Simulation summary

tetragonal CdAs2 in I4122, no. 98 by r2SCAN → theoretical VBM–CBM gap 0.6 eV [measured: band gap 1.0 eV (tetragonal)]
MgZnTe2 in Pmn21 by PET-MAD-S 1.6 (machine-learned potential) → volume 31 Å^3/atom
tetragonal BaPt2Zn4 in P42/mnm, no. 136, (1 0 0) slab, film thickness 3.9 Å by LDA (remark: doubtful: it includes the strain energy of another functional's geometry) → γ_surf 1.7 J m-2
Cs5AuO2Se in P4/mmm, neutral Se vacancy, 36-atom cell by HSE06 → theoretical largest gap near EF 1.415 eV
tetragonal Fr2MoOCl5 in I4mm, no. 107, neutral O vacancy defect, 36-atom simulation cell, with respect to the elemental phases by PBEsol (remark: doubtful: the cell isn't fully relaxed) → formation enthalpy 3.6 eV
Nb4Mn5Al in P4/mmm, (110) surface, 4.3 Å film by r2SCAN → net magnetic moment μ 0.9 μ_B/atom
cubic TiTaCr4 in F-43m, no. 216 by optPBE-vdW → electronic DOS in a window of about ±0.4 eV centered on the Fermi energy 0.817 states/eV per atom
tetragonal ZnSnBi2 in I-42d, no. 122, (1 1 0) slab, film thickness 4.6 Å by HSE12s → conduction band minimum below the vacuum level 4.1 eV
BaMn2Sn2 in I4/mmm, neutral He interstitial, 25-atom cell by PBEsol → largest host-atom relaxation distance 0.416 Å
Ba2NiCu in R3m, neutral Cu vacancy, 28-atom cell by r2SCAN → electronic DOS in a window of about ±0.4 eV centered on the Fermi energy 0.804 states/eV per atom
monoclinic SrMg5Se6 in C2/m, no. 12 by PET-OMAD-S+D3(BJ) (machine-learned potential) → volume 21 Å^3/atom
cubic MgLa2Al in Fm-3m, no. 225, (1 1 0) slab, film thickness 13.5 Å by HSE12s → electronic DOS in a window of about ±0.2 eV centered on the Fermi energy 0.813 states/eV per atom
orthorhombic InGa2Sb3 in Cmc21, no. 36 by PBEsol → lowest q = 0 optical phonon frequency ν_opt (minus sign if imaginary) 29.00 cm-1
tetragonal NbAu in P4/mmm, no. 123 by rev-vdW-DF2 (remark: doubtful: it includes the strain energy of another functional's geometry) → formation energy per atom -0.1 eV per atom
rhombohedral NiCdF6 in R-3, no. 148 by r2SCAN (remark: doubtful: two programs disagree under PBEsol) → optical reflectance for 589 nm light 19.21 %, refractive index at 589 nm 2.559, imaginary refractive index (589 nm) 0.056
tetragonal Pd2Al in I4/mmm, no. 139 by r2SCAN → cell parameter a 2.944 Å, c 9.933 Å, D_calc 9.254 g cm⁻³, mean nearest-neighbour (NN) spacing 2.562 Å, separation of the closest pair of atoms 2.562 Å [measured: Pd2Al (Pnma): density 9.339 g/cm³ (X-ray)]